{"formula": "Sr2SnI6", "sg": "R-3m", "xc": "r2SCAN", "remark": "doubtful: it includes the strain energy of another functional's geometry", "formation energy [eV/atom]": -1.6}
{"formula": "tetragonal CaIn2Po4", "sg": "I422, No. 97", "xc": "r2SCAN", "formation energy [eV/atom]": -0.6}
{"formula": "cubic Hf2Rh6C", "sg": "Fm-3m, No. 225", "xc": "HSE06", "remark": "doubtful: it includes the strain energy of another functional's geometry", "formation energy [eV/atom]": -0.9}
{"formula": "LaAlSe3", "sg": "R-3c", "xc": "PBEsol+D3", "formation energy [eV/atom]": -1.4}
{"formula": "AgLaSe2", "sg": "R-3m", "xc": "PBEsol", "formation energy [eV/atom]": -1.2}
{"formula": "rhombohedral InAlTe2", "sg": "R3m, No. 160", "xc": "RPA@r2SCAN", "formation energy [eV/atom]": -0.4}
{"formula": "tetragonal HfTiCoIn", "sg": "P4mm, No. 99", "xc": "LDA", "formation energy [eV/atom]": -0.3}
{"formula": "tetragonal SiZrGe2O8", "sg": "P-42m, No. 111", "xc": "HSE06", "remark": "doubtful: it includes the strain energy of another functional's geometry", "formation energy [eV/atom]": -2.3}
{"formula": "CoPt3GeSi3", "sg": "Pm", "xc": "MACE-MPA-0 (machine-learned potential)", "formation energy [eV/atom]": -0.6}
{"formula": "C4H6Se", "sg": "C2/c", "xc": "LAK", "remark": "doubtful: it includes the strain energy of another functional's geometry", "formation energy [eV/atom]": 0.0}
{"formula": "Cd2InTaO6", "sg": "R3", "xc": "LDA", "remark": "doubtful: it includes the strain energy of another functional's geometry", "formation energy [eV/atom]": -2.1}
{"formula": "triclinic C7H9NO2S", "sg": "P1, No. 1", "xc": "HSE06+D3(BJ)", "remark": "doubtful: it includes the strain energy of another functional's geometry", "formation energy [eV/atom]": -0.3}
{"formula": "tetragonal Sr2Ni2GeSi", "sg": "P4mm, No. 99", "xc": "r2SCAN", "formation energy [eV/atom]": -0.5}
{"formula": "tetragonal Co4PtNi4", "sg": "I4/mmm, No. 139", "xc": "rMS-RPBEl", "remark": "doubtful: it includes the strain energy of another functional's geometry", "formation energy [eV/atom]": -0.1}
{"formula": "monoclinic C6HI2N3O6", "sg": "C2, No. 5", "xc": "r2SCAN+rVV10", "formation energy [eV/atom]": 0.0}
{"formula": "tetragonal CdTa2O6", "sg": "P42/mnm, No. 136", "xc": "BEEF-vdW", "formation energy [eV/atom]": -2.5}
{"formula": "monoclinic Ag2ZnSiO4", "sg": "C2/m, No. 12", "xc": "r2SCAN", "formation energy [eV/atom]": -1.5}
{"formula": "rhombohedral CdGaBiTe", "sg": "R3m, No. 160", "xc": "PBEsol", "formation energy [eV/atom]": -0.1}
{"formula": "CaScAu", "sg": "P-62m", "xc": "r2SCAN", "formation energy [eV/atom]": -0.4}
{"formula": "trigonal MgCd3Se3Te", "sg": "P3m1, No. 156", "xc": "LDA", "remark": "doubtful: it includes the strain energy of another functional's geometry", "formation energy [eV/atom]": -0.6}
{"formula": "tetragonal Mg2ZnAl", "sg": "P4mm, No. 99", "xc": "r2SCAN", "formation energy [eV/atom]": 0.0}
{"formula": "hexagonal URhIn", "sg": "P-62m, No. 189", "xc": "N12", "formation energy [eV/atom]": -0.4}
{"formula": "rhombohedral FeNiF6", "sg": "R-3, No. 148", "xc": "r2SCAN", "formation energy [eV/atom]": -2.2}
{"formula": "triclinic Ga3Al5N8", "sg": "P1, No. 1", "case": "P1 site ordering, fraction of unlike pairs = 50%", "xc": "LDA", "remark": "doubtful: it includes the strain energy of another functional's geometry", "formation energy [eV/atom]": -1.4}
{"formula": "AgCuBr6", "sg": "R-3", "xc": "r2SCAN", "formation energy [eV/atom]": -0.3}
{"formula": "GaSn", "sg": "P-6m2", "xc": "MS2", "remark": "doubtful: it includes the strain energy of another functional's geometry", "formation energy [eV/atom]": 0.0}
{"formula": "orthorhombic MgAuSn2", "sg": "Cmcm, No. 63", "xc": "PBEsol", "formation energy [eV/atom]": -0.2}
{"formula": "Cs2SiF6", "sg": "Fm-3m", "xc": "TM", "remark": "doubtful: it includes the strain energy of another functional's geometry", "formation energy [eV/atom]": -3.3, "experimental value": "formation enthalpy -2801 kJ/mol (298 K)"}
{"formula": "tetragonal Fe7Si", "sg": "I4/mmm, No. 139", "xc": "r2SCAN", "remark": "doubtful", "formation energy [eV/atom]": -0.1}
{"formula": "orthorhombic Mo2Mn3Al", "sg": "Cmmm, No. 65", "xc": "r2SCAN", "formation energy [eV/atom]": 0.1}
{"formula": "HoBi2O4Cl", "sg": "P4/mmm", "xc": "SCAN+rVV10", "formation energy [eV/atom]": -2.2}
{"formula": "trigonal IrAgCu2Co4", "sg": "P3m1, No. 156", "xc": "LDA", "remark": "doubtful: it includes the strain energy of another functional's geometry", "formation energy [eV/atom]": 0.4}